When a carbon-for-aluminum substitution complexed with a zinc-for-aluminum substitution (C_Al–Zn_Al) in sapphire (Al₂O₃) (charge -1, spin 1/2, about C1 symmetry, nucleus: Al with 6 O at 1.75 to 2.12 Å, 3.09 Å from the atom with the most spin) is calculated with DD-PBE0 on HSE06 geometries (remark: the isotropic part lacks core polarization), the ²⁷Al isotropic hyperfine coupling constant is 15.4 MHz and the ²⁷Al dipolar hyperfine coupling b (A∥ = a_iso + 2b) is 1.49 MHz.

We ran PBEsol on HSE06 geometries on a beryllium-for-aluminum substitution complexed with a calcium-for-aluminum substitution (Be_Al–Ca_Al) in w-AlN (charge -1, spin 1/2, about C1 symmetry, nucleus: Al with 4 N at 1.88 to 1.90 Å, 4.35 Å from the atom with the most spin) (remark: the isotropic part lacks core polarization) and found that its ²⁷Al isotropic hyperfine coupling constant is 7.60 MHz and its ²⁷Al dipolar hyperfine coupling b (A∥ = a_iso + 2b) is 3.66 MHz.